With r2SCAN with hybrid band edges, we obtain for the Al0.6Si0.4O1.03N0.44/GaN heterojunction (remark: a learned potential made the glass; this method failed a lab check: barrier for electrons) an electron barrier of 2.52 eV.
Calculations on Nb5Te4(100) on a CeO2(110) substrate with r2SCAN+rVV10 with HSE06 band edges (remark: this method failed a lab check: a barrier's change between two metals on one substrate) yield an electron barrier of 0.755 eV and a hole barrier of 2.72 eV.